Calculated properties

We ran r2SCAN+rVV10 on CdGa4Bi4S (space group #160) and found that its theoretical density is 6.92 g/cc, its energy relative to competing phases is 23 meV per atom, its cohesive energy Ec is 2.81 eV atom⁻¹ and its D(EF) is 0.02 per eV per atom.

When AlGeSe (space group #166) is calculated with r2SCAN+rVV10, the cell volume per atom is 24 Å^3/atom.

When a neutral O vacancy in ZrCuSiAs-type LaZnAsO (space group P4/nmm) is calculated with DFT (r2SCAN), the change in net magnetic moment per vacancy is 0.95 μ_B.

We ran r2SCAN+D4 on the (100) surface of Y4As3 (space group I-43d) and found that its surface energy is 1.2 J/m^2.